DFT results

formula; space group; case; functional; remark; result
Na15Nd12Bi7O36; P1; -; r2SCAN+rVV10; -; energy of formation -2.43 eV per atom
Cr2ZrGeSe6; Fdd2; -; r2SCAN; -; bulk modulus 47 GPa
As4 Pt1 Si2; P-1; -; r2SCAN+rVV10; -; energy of formation -0.22 eV per atom
Al2 Mo4 O9; P-3c1; -; r2SCAN+U; -; calculated band gap 3.80 eV
BaCaSn; Pnma; -; r2SCAN; -; calculated least direct gap 0.54 eV
MgB12H9; C2/m; (11-1) surface; r2SCAN; may be polar; surface energy 0.69 J/m²
Hf2Mn4CuGa2C3; Cmcm; -; r2SCAN; -; volume 12.2 Å³ per atom
Hf1 O7 Ru1 Ta1; P2_1/c; -; r2SCAN+rVV10; -; volume 11.3 Å³ per atom
Na2 S1 Sn1 Te2; Cmc2_1; -; r2SCAN+rVV10; -; "density 3.72 g/cm³; energy above competing phases 58 meV/atom; cohesive energy 3.04 eV/atom"
Al1 Mn3 Ti2; P6_3/mmc; double counting: fixed, bands: pbesol, kelvin: 600; PBEsol+DMFT at 600 K with a fixed double counting; -; magnetic ions' share of the states at the poorer edge of the gap by DMFT, taken as 0 if there is no gap or a wide band sets it 0.00 %
Sr2VO4F; C2/c; -; r2SCAN; -; energy of formation -3.32 eV per atom
Al2 O5 Sn1; Pnnm; -; r2SCAN+rVV10; -; energy of formation -2.73 eV per atom